Simulation summary

When the (001) face of thallium cadmium bromide TlCdBr3 (space group Pnma, no. 62) (7.6 Å slab) is calculated with WC, the EA is 3.13 eV.

We ran PBEsol+D3 on the (11-20) face of CsO3Br (space group R3m, no. 160) (6.4 Å slab) and found that its EA is 1.29 eV.

We ran hybrid DFT (HSE06) on the (010) face of double perovskite MgLa2ZrO6 (5.8 Å slab) and found that its calculated lowest direct bandgap is 4.519 eV.

When Nb7Pt intermetallic (space group R-3m, no. 166) is calculated with DFT (r2SCAN), the unit cell dimension a is 9.323 angstrom and the unit-cell edge length c is 11.19 angstrom.

When neutral Ti_{Sn} (site 2 of 3) in TiSn3S2Se6 (space group P3m1, no. 156) (36-atom supercell) is calculated with rVV10 (remark: doubtful), the net μ_spin per cell is 0.210 Bohr magnetons and the max. atomic spin moment m_s is 0.019 Bohr magnetons.

We ran DFT (r2SCAN) on B substituting for S (site 3 of 3) in Pt2S3 (space group C2/m) (1 in 18) (remark: doubtful: it includes the strain energy of another functional's geometry) and found that its ΔE_sub is 0.85 eV.

When the (010) surface of Ga6P5Sb (space group Cm) (5.9 Å film) is calculated with DFT (r2SCAN), the surface formation energy is 0.97 J/m2.

We ran DFT (r2SCAN) on the barium manganese cobalt phosphide BaMnCoP2 (space group I-4m2, no. 119) and found that its K_0 is 96 GPa.

We ran BEEF-vdW on a free-standing 2D crystal of tantalum molybdenum selenide TaMoSe4 (space group Cm, no. 8) (1L) and found that its calculated lowest direct bandgap is 0.236 eV.

When Zr2Ti3N5 (space group Immm) is calculated with PET-OMat-S (machine-learned potential), the lowest q = 0 optical phonon frequency ν_opt (minus sign if imaginary) is 117.9 cm^-1.

When La2Fe3 intermetallic (space group P-3m1, no. 164) is calculated with hybrid DFT (HSE06), the calculated E_gap is 0.00 eV.

We ran DFT (PBEsol) on Ti substituting for Sc in La3ScZn4 (space group P4/mmm) (1 in 4) and found that its ΔE_sub is 0.58 eV.

We ran DFT (r2SCAN) on Ba substituting for Sr (8-fold site) in Sr3SiO5 (space group I4/mcm) (1 in 12) and found that its ΔE_sub is 0.61 eV.

When Gd_{Y} (site 2 of 2) in cubic Y2O3 (1 out of 16) is calculated with DFT (PBEsol), the unit cell dimension a is 10.55 angstrom, the average distance from the dopant site to its 6 nearest neighbors is 2.297 angstrom and the change in cell volume per atom is 0.317 %.

We ran PBEsol+DMFT on LaRhPF (space group P4/nmm) and found that its long-time d-shell moment in the paramagnet (maximum over sites) is 0.097 Bohr magnetons, its highest instantaneous on-site magnetic moment of the d electrons is 1.216 Bohr magnetons and its quasiparticle mass enhancement is 1.096.

When neutral V_{Ag} (site 5 of 7) in PtPdAg14 intermetallic (space group Amm2, no. 38) (32-atom supercell) is calculated with r2SCAN+D3(BJ)-ATM, the DOS within ~0.4 eV of E_F is 0.297 states/eV per atom.

When the (110) surface of BaVS3 (space group Cmc21) (17.2 Å film) is calculated with HISS (remark: doubtful: it includes the strain energy of another functional's geometry), the surface formation energy is 0.31 J/m2.

When O_{P} in In4NPAs2 (space group Pm, no. 6) (1 out of 4) is calculated with MS0 (remark: doubtful: it includes the strain energy of another functional's geometry), the ΔE_sub is -1.78 eV.

We ran DFT (LDA) on a free-standing 2D crystal of Hf4Se5Te3 (space group Pm, no. 6) (1L) and found that its DOS within ~0.2 eV of E_F is 0.137 states/eV per atom.

We ran DFT (PBEsol) on a neutral Ta vacancy (site 2 of 3) in Ta5Nb6Pd (space group Immm) (24-atom cell) (remark: doubtful: it relaxed to a cell whose proportions differ from the given one's by over 8%) and found that its DOS within ~0.4 eV of E_F is 1.047 states/eV per atom.

We ran PET-OMAD-S (machine-learned potential) on the thallium indium telluride Tl5In3Te4 (space group P3m1, no. 156) and found that its mean atomic volume is 32.0 Å³ per atom.

When Pt substituting for Au (site 2 of 4) in Au4AgCu2Sn5 (space group P3m1) (1 in 12) is calculated with hybrid DFT (HSE06), the DOS within ~0.4 eV of E_F is 0.316 states/eV per atom.

When Ga_{Pt} (next to 5 S and 1 Se) in Pt4S3Se3Te2 (space group P1, no. 1) (1 out of 8) is calculated with DFT (r2SCAN), the DOS within ~0.4 eV of E_F is 0.226 states/eV per atom.

When MgHoSn intermetallic (space group I4/mmm, no. 139) is calculated with DFT (PBEsol), the heat of formation is -0.58 eV atom⁻¹.

We ran r2SCAN+SOC on neutral Ga_{Rh} in Ir2RhGa6 intermetallic (space group P-3m1, no. 164) (36-atom supercell) and found that its DOS within ~0.4 eV of E_F is 0.411 states/eV per atom.

When In_{Mg} in chalcopyrite MgGeP2 (1 out of 10) is calculated with DFT (PBEsol), the ΔE_sub is 1.51 eV.

When neutral V_{F} (site 4 of 6) in Ag3SbF12 (space group P-1, no. 2) (32-atom supercell) is calculated with DFT (r2SCAN) (remark: doubtful), the net μ_spin per cell is 1 Bohr magnetons.

We ran DFT (r2SCAN) on Mn_{Cu} in CuAl7 intermetallic (space group P4/mmm, no. 123) (1 out of 8) and found that its ΔE_sub is -0.47 eV.

We ran DFT (r2SCAN) on the (010) surface of CoCuInBi (space group Pmc21) (16.4 Å film) and found that its E_vac − E_F is 4.31 eV.

When a neutral Al vacancy in Pt2Cu2Al (space group R-3m) (35-atom cell, from the pure elements) is calculated with PET-OMat-S (machine-learned potential), the E_form is 1.17 eV.

When neutral H_{i} in V6WMo intermetallic (space group Amm2, no. 38) (32-atom host supercell, chemical potentials taken from the elemental phases) is calculated with optB88-vdW (remark: doubtful: it includes the strain energy of another functional's geometry), the E_form is -0.12 eV.

When hexagonal Gd2O3 (space group P-3m1, no. 164) is calculated with DFT (PBEsol), the unit cell dimension a is 3.702 angstrom and the unit-cell edge length c is 5.835 angstrom.